crystal & case & functional & remark & core-level S 2p3/2 binding-energy shift (relative to S bonded to H and C in gaseous BuSH, after adding the adsorbate-free surface's work function) [eV] \\
\hline
bare Ru(0001) & S atom (bonded to H and C, and to 2 Ru of the surface) of intact adsorbed BuSH, coverage 0.99 per nm² & PBEsol ΔSCF on r2SCAN+rVV10 geometries & not checked against measurements; at best metastable, as a reacted form is lower & 0.07 \\